First-principles data

PBE with spin-orbit coupling in second variation run on hexagonal YCo4Ni [P6/mmm] finished: magnetocrystalline anisotropy constant K (PBE) = 2.86 MJ/m³, PBE magnetic anisotropy energy (MAE) per magnetic atom = 0.293 meV, m_orb of the most magnetic atom (PBE) = 0.115 Bohr magnetons